Simulation summary

Within HSE06 on r²SCAN geometries, an In atom (bonded to 5 O; 3.88 Å from the defect) at an O vacancy holding two H (charge +2; as one H on metal and a hydroxyl; the missing O was bonded to 1 Ga and 2 Zn; nearest metals Ga at 1.9 Å, Zn at 2.0 Å, Zn at 2.5 Å, Ga at 3.3 Å and Zn at 3.4 Å) in amorphous multicomponent oxide with In, Ga and Zn cations in a mole ratio of 1:1:2 (remark: such values missed their lab check, which had only other elements; a learned potential made the glass) is found to have a quadrupole coupling C_Q of ¹¹⁵In of 148 MHz. Within HSE06 on r²SCAN geometries, an In atom (bonded to 5 O; 2.88 Å from the defect) at interstitial H (charge +1; as a hydroxyl; nearest metals In at 2.5 Å, In at 2.7 Å, In at 2.7 Å, In at 2.8 Å and In at 2.9 Å) in a-In-Ga-O (cation ratio In:Ga = 2:1) (remark: such values missed their lab check, which had only other elements; a learned potential made the glass) is found to have a quadrupole coupling C_Q of ¹¹⁵In of 214 MHz. An In atom (bonded to 5 O at 2.05 to 2.21 Å) in a-In-Zn-O (cation ratio In:Zn = 5:1) (quenched, defect-free, sample ID 5) was studied in LAK on r²SCAN geometries (remark: such values missed their lab check, which had only other elements; a learned potential made the glass), where its quadrupole coupling C_Q of ¹¹⁵In equals -69 MHz. Within HSE06 on r²SCAN geometries, an In atom (bonded to 5 O; to 6 O without the defect; 3.23 Å from the defect) at an O vacancy holding two H (charge 0; as two H on metals; the missing O was bonded to 3 In; nearest metals In at 1.9 Å, In at 2.1 Å, In at 2.3 Å, In at 3.1 Å and Ga at 3.4 Å) in amorphous multicomponent oxide with In, Ga and Zn cations in a mole ratio of 2:1:1 (remark: such values missed their lab check, which had only other elements; a learned potential made the glass) is found to have a quadrupole coupling C_Q of ¹¹⁵In of 271 MHz. Within r2SCAN, an In atom (bonded to 5 O; 3.28 Å from the defect) at interstitial H (charge +1; as a hydroxyl; nearest metals In at 2.6 Å, Zn at 2.7 Å, In at 2.7 Å, Ga at 2.7 Å and In at 3.0 Å) in amorphous In-Ga-Zn oxide (In:Ga:Zn = 2:1:2) (remark: such values missed their lab check, which had only other elements; a learned potential made the glass) is found to have a quadrupole coupling C_Q of ¹¹⁵In of -165 MHz and a field-gradient asymmetry η of 0.49. Within r²SCAN with semicore states, an In atom (bonded to 6 O at 2.03 to 2.30 Å) in amorphous In-Zn oxide (In:Zn = 1:3) (defect-free, quenched sample 7) (remark: such values missed their lab check, which had only other elements; a learned potential made the glass) is found to have a quadrupole coupling C_Q of ¹¹⁵In of 214 MHz. An In atom (bonded to 6 O; 2.60 Å from the defect) at an O vacancy holding two H (charge +2; as one H on metal and a hydroxyl; the missing O was bonded to 2 In and 2 Zn; nearest metals In at 1.9 Å, Zn at 2.1 Å, Zn at 2.2 Å, In at 2.6 Å and Zn at 3.7 Å) in amorphous multicomponent oxide with In, Ga and Zn cations in a mole ratio of 5:1:3 was studied in HSE06 on r²SCAN geometries (remark: such values missed their lab check, which had only other elements; a learned potential made the glass; the sign means little, as η is near 1), where its quadrupole coupling C_Q of ¹¹⁵In equals 120 MHz. An In atom (bonded to 5 O; 2.82 Å from the defect) at interstitial H (charge -1; as a hydroxyl; nearest metals Zn at 2.4 Å, In at 2.5 Å, In at 2.5 Å, Ga at 2.7 Å and Ga at 2.7 Å) in amorphous multicomponent oxide with In, Ga and Zn cations in a mole ratio of 2:3:1 was studied in LAK on r²SCAN geometries (remark: such values missed their lab check, which had only other elements; a learned potential made the glass; metals trap two of the electrons, and in HSE06 such forms are almost never as stable as charge +1), where its quadrupole coupling C_Q of ¹¹⁵In equals 166 MHz. Within HSE06 on r²SCAN geometries, an In atom (bonded to 5 O; 3.66 Å from the defect) at interstitial H (charge -1; as a hydroxyl; nearest metals Ga at 2.6 Å, In at 2.7 Å, In at 2.8 Å, In at 3.0 Å and In at 3.4 Å) in amorphous multicomponent oxide with In, Ga and Zn cations in a mole ratio of 3:2:1 (remark: such values missed their lab check, which had only other elements; a learned potential made the glass; it may ionize in a larger cell; metals trap two of the electrons, and in HSE06 such forms are almost never as stable as charge +1) is found to have a quadrupole coupling C_Q of ¹¹⁵In of -313 MHz. Within r²SCAN with semicore states, an In atom (bonded to 6 O at 2.09 to 2.26 Å) in amorphous In-Ga oxide (In:Ga = 1:2) (defect-free, quenched sample 6) (remark: such values missed their lab check, which had only other elements; a learned potential made the glass) is found to have a quadrupole coupling C_Q of ¹¹⁵In of 170 MHz. An In atom (bonded to 6 O; to 5 O without the defect; 3.13 Å from the defect) at two interstitial H from a split H2 (charge 0; as one H on metal and a hydroxyl; the metals nearest to either H are In at 1.9 Å, In at 2.1 Å, In at 2.6 Å, In at 2.6 Å and In at 3.1 Å) in amorphous-phase In2O3 was studied in r2SCAN (remark: such values missed their lab check, which had only other elements; a learned potential made the glass; includes a lasting rearrangement of the glass), where its quadrupole coupling C_Q of ¹¹⁵In equals 254 MHz and its field-gradient asymmetry η equals 0.77. Within LAK on r²SCAN geometries, an In atom (bonded to 5 O at 2.06 to 2.43 Å) in a-In-Zn-O (cation ratio In:Zn = 1:5) (quenched, defect-free, sample ID 4) (remark: such values missed their lab check, which had only other elements; a learned potential made the glass; the sign means little, as η is near 1) is found to have a quadrupole coupling C_Q of ¹¹⁵In of 241 MHz.